HSE06 gives nitrogen on the oxygen site with added fluorine near the interface of a-HfO2 on a-In2O3 (a-In2O3 side of interface 1, d = 0.6 Å) (remark: one site in one model; one charge is only metastable; the glass itself may hold the carrier; the defect moves or rebonds away from this site; an unsure charge correction; its depth differs with its charge; this method missed its lab check) a +4/+3 CTL referenced to the VBM of amorphous In2O3 of 2.48 eV and a +4/-2 CTL referenced to the VBM of amorphous In2O3 of 2.42 eV.